Zn<sub>2</sub>CdHg<sub>4</sub>STe<sub>6</sub> (space group Cm, no. 8)
functional: optPBE-vdW
remark: doubtful: it includes the strain energy of another functional's geometry
formation energy: -0.23 eV atom⁻¹

(110) Mg<sub>2</sub>YAu surface (space group Cmcm, no. 63), film thickness 12.1 Å
functional: LDA
electronic density of states near the Fermi level (within about 0.2 eV): 0.688 states/eV per atom